Simulation summary

β-Si3N4, Si_N defect, charge +1, on the N site with 3 Si at 1.73 Å, atom: N with 4 Si at 1.87 to 1.94 Å, 1.9 Å from the defect; r²SCAN ΔSCF (remark: such values missed their lab check); core-level N 1s binding-energy shift (relative to the same site in the perfect crystal) 2.15 eV; core-level N 1s binding-energy shift (relative to the mean over N's sites in the perfect crystal) 1.85 eV; initial-state part of the N 1s shift (relative to the same site in the perfect crystal) 2.64 eV; final-state (screening) part of the N 1s shift (relative to the same site in the perfect crystal) -0.49 eV
amorphous SiO2 with 4.1 OH groups/nm², N atom (in C12H34N4Zr; bonded to 2 C and Zr; one of 2 alike) of reacted Zr(NEtMe)4 (turned into C12H34N4Zr (with H2 from the slab, on O)), coverage 0.69 per nm²; PBEsol ΔSCF on r²SCAN+rVV10 geometries (remark: not checked against measurements; one small patch, and a learned potential made the glass; the surface is metastable, as it has a lower form; other products may be lower); core-level N 1s binding-energy shift (relative to N bonded to 2 C and Zr in gaseous Zr(NEtMe)4) 1.11 eV